Simulation summary

[the learned potential PET-MAD, at its own relaxed structure and not DFT's] Cu2HgS2 (Amm2): V (MLIP-relaxed) = 19.13 A^3/atom, formation energy E_f from a purely MLIP-based relaxation = -0.170 eV/atom, energy above hull after MLIP-only relaxation = 66 meV per atom
[PBE] Cs2CdI4 (P21/m): formation energy = -1.20 eV/atom
[HSE06] Ba3PtI4 (P-3m1): calculated direct band gap = 3.06 eV
[PBEsol] Li4CuCl5 (C2/m): formation energy = -1.55 eV/atom
[r2SCAN] AgBaCuO4 (C2/m): shear elastic modulus = 28 GPa, modulus of elasticity = 72 GPa
[r²SCAN+U] vanadium(III) oxyfluoride (P42/m): V/N = 10.9 A^3/atom
[r2SCAN] NaBe2B (Fm-3m): crystallographic density D_x = 2.23 g/cm^3, decomposition energy (negative if stable) = 876 meV per atom, atomisation energy per atom = 2.88 eV/atom, DOS at the Fermi level = 0.06 per eV per atom
[r2SCAN] spinel LiNi2O4: crystallographic density D_x = 4.87 g/cm^3, decomposition energy (negative if stable) = 20 meV per atom, atomisation energy per atom = 4.50 eV/atom, DOS at the Fermi level = 0.47 per eV per atom
[r²SCAN+rVV10] caesium chromium triiodide (Pbcn): formation energy = -1.10 eV/atom
[r2SCAN] HoPt2Si2 (I4/mmm): V/N = 16.9 A^3/atom
[r2SCAN] Rb2Na3TlO4 (Ibam): mass loss as O2 in the first decomposition step = 2.4 %
[r²SCAN+rVV10] PbCu2Sc2O5 (P21/m): magnetic moment = 0.00 μB/atom